Computed values

Calculations on the dissociation of [Zn(C<sub>2</sub>H<sub>7</sub>NO)(H<sub>2</sub>O)<sub>4</sub>]²⁺ into [Zn(C<sub>2</sub>H<sub>7</sub>NO)(OH)(H<sub>2</sub>O)]⁺, H⁺ and 2 H<sub>2</sub>O in water (ligand, in any protonation state: ethanolamine) with r²SCAN-D4/SMD//B3LYP-D4 with no outer waters and a literature proton hydration energy (remark: the same calculation in ωB97M-V/SMD missed its lab check; the method's mean absolute error on like measurements is 4.0 log units) yield a pKa (25 °C) of 9.6. Calculations on the dissociation of [Pd(OH)(H<sub>2</sub>O)<sub>3</sub>]⁺ into [Pd(OH)<sub>2</sub>(H<sub>2</sub>O)<sub>2</sub>] and H⁺ in aqueous solution with DLPNO-CCSD(T)/CBS//B3LYP-D4 plus ωB97M-V/SMD solvation with no outer waters and a literature proton hydration energy (remark: the same calculation in ωB97M-V/SMD missed its lab check; the method's mean absolute error on like measurements is 4.4 log units) yield a pKa (25 °C) of 4.4. With ωB97M-V/SMD//B3LYP-D4 with 12 explicit outer waters plus a DLPNO-CCSD(T) correction found without them, we obtain for [Sb(H<sub>3</sub>SiO<sub>4</sub>)(OH)<sub>2</sub>(H<sub>2</sub>O)] = [Sb(H<sub>2</sub>SiO<sub>4</sub>)(OH)<sub>2</sub>(H<sub>2</sub>O)]⁻ + H⁺ in aqueous solution (ligand, in any protonation state: silicate) (remark: the same calculation in ωB97M-V/SMD missed its lab check; the method's mean absolute error on like measurements is 1.9 log units) a pKa (25 °C) of 8.2. With r²SCAN-D4/SMD//B3LYP-D4 with 12 explicit outer waters, we obtain for the aqueous equilibrium [Sb(C3H2O4)(OH)(H2O)2] ⇌ [Sb(C3H2O4)(OH)2(H2O)]⁻ + H⁺ (ligand, in any protonation state: malonate) (remark: the same calculation in ωB97M-V/SMD missed its lab check; the method's mean absolute error on like measurements is 2.6 log units) a pKa (25 °C) of 5.9. With ωB97M-V/SMD//B3LYP-D4 with no outer waters and a literature proton hydration energy, we obtain for [In(C<sub>2</sub>H<sub>8</sub>N<sub>2</sub>)(H<sub>2</sub>O)<sub>4</sub>]³⁺(aq) ⇌ [In(C<sub>2</sub>H<sub>8</sub>N<sub>2</sub>)(OH)(H<sub>2</sub>O)<sub>3</sub>]²⁺(aq) + H⁺(aq) (ligand, in any protonation state: ethylenediamine) (remark: this method missed its lab check; the method's mean absolute error on like measurements is 4.1 log units) a pKa (25 °C) of -1.0 and a standard Gibbs free energy of reaction at 25 °C of -5.9 kJ mol⁻¹. Calculations on the aqueous equilibrium [AsO2(HO2)(OH)]⁻ ⇌ [AsO3(HO2)]²⁻ + H⁺ (ligand, in any protonation state: peroxide) with LC-ωPBE-D3(BJ)/SMD//B3LYP-D4 with no outer waters and a literature proton hydration energy (remark: the same calculation in ωB97M-V/SMD missed its lab check; the method's mean absolute error on like measurements is 4.1 log units) yield a pKa (25 °C) of 13.8. Calculations on [Pd(OH)<sub>2</sub>(H<sub>2</sub>O)<sub>2</sub>] = [Pd(OH)<sub>3</sub>(H<sub>2</sub>O)]⁻ + H⁺ in aqueous solution with ωB97M-V/SMD//B3LYP-D4 with 12 explicit outer waters (remark: this method missed its lab check; the method's mean absolute error on like measurements is 1.6 log units) yield a pKa (25 °C) of 8.2 and a standard Gibbs free energy of reaction at 25 °C of 46.7 kJ mol⁻¹. Calculations on the solution-phase equilibrium [BiCl(H2O)7]²⁺ ⇌ [BiCl(OH)(H2O)4]⁺ + H⁺ + 2 H2O (solvent: water) with r²SCAN-D4/SMD//B3LYP-D4 with no outer waters and a literature proton hydration energy (remark: the same calculation in ωB97M-V/SMD missed its lab check; the method's mean absolute error on like measurements is 4.0 log units) yield a pKa (25 °C) of 0.6.